Simulation summary

TASK gives cubic BaTiO3 (space group Pm-3m) a calculated E_g^dir − E_g (TASK) of 0.11 eV.

r2SCAN+rVV10 gives tetragonal CaHBr(001) covered by cubic Cu(100) a smallest cross-interface atomic separation of 2.89 angstrom and an interface dipole of 0.872 eV.

r2SCAN with HSE06 band edges gives Sc on BAs(001) (remark: this method failed a lab check: a barrier's change between two contacts on one III–V crystal; this method failed a lab check: a barrier's change between two nitrides or other such compounds on Si or Ge) an n-type Schottky barrier height of 0.748 eV and a p-type Schottky barrier height of 1.01 eV.

r2SCAN+rVV10 with HSE06 band edges gives a cubic GaN(110)/cubic Ag2MoO4(110) stack a valence band offset E_v(film) − E_v(substrate) of -0.140 eV and a conduction band offset E_c(film) − E_c(substrate) of -0.631 eV.

r2SCAN+rVV10 with HSE06 band edges predicts that a cubic YPt3(100)/cubic Cu3TaTe4(100) stack (remark: this method failed a lab check: a barrier's change between two metals on one substrate) has an n-type Schottky barrier height of 0.529 eV and a p-type Schottky barrier height of 1.10 eV.

r2SCAN+rVV10 with HSE06 band edges gives a tetragonal NbP(101)/tetragonal HfSiO4(100) stack (remark: this method failed a lab check: a barrier's change between two metals on one substrate) an n-type Schottky barrier height of 2.51 eV and a p-type Schottky barrier height of 4.78 eV.

DFT-r2SCAN predicts that an a-Hf0.6Nb0.4O2.2/4H-SiC gate stack (remark: a learned potential made the glass) has a mass density of the insulator of 6.23 g/cc and an insulator ε_∞ of 3.92.

r2SCAN+rVV10 with HSE06 band edges gives Fm-3m TiN(100) on P-421m BaSe3(100) (remark: this method failed a lab check: a barrier's change between two metals on one substrate) an n-type Schottky barrier height of 0.147 eV and a p-type Schottky barrier height of 1.71 eV.